We ran PBEsol on Sc2ZrPdCu2Al3 (Amm2) (remark: without LO-TO splitting) and found that its maximum zone-center phonon frequency (no LO-TO splitting) is 328 cm⁻¹.
We ran r²SCAN on CoIrRuW (Pmmm) and found that its EPC constant λ is 0.265 and its electron mean free path at room temperature is 13.97 nm.
We ran HISS on Zr$_{2}$Cu$_{4}$Se$_{3}$S$_{3}$ (Cm) and found that its volume per atom is 20.4 Å3/atom.
We ran PBEsol on CaSrGe$_{2}$TeS$_{3}$ (Pm) and found that its heat of formation is -1.05 eV atom⁻¹.
When HgCdSeTe (P$\bar{6}$m2) is calculated with rVV10, the heat of formation is -0.15 eV atom⁻¹.
When ZnPbCdMgSe$_{4}$ (I$\bar{4}$) is calculated with WC, the highest phonon frequency at q = 0 for the cell used in the calculation is 276.0 cm⁻¹ and the ΔE$_{mix}$ vs. I$\bar{4}$2m Mg$_{2}$PbZnSe$_{4}$ and I$\bar{4}$2m Cd$_{2}$PbZnSe$_{4}$ is 0.849 meV per atom.
We ran PBEsol on double half-Heusler InNi$_{2}$Ti$_{2}$Sb (remark: doubtful) and found that its conduction-band effective mass is 0.70 mₑ.
We ran r²SCAN on Co$_{4}$LuY$_{3}$ (Cm) (under 7.5 GPa) (remark: without LO-TO splitting) and found that its maximum zone-center phonon frequency (no LO-TO splitting) is 274 cm⁻¹.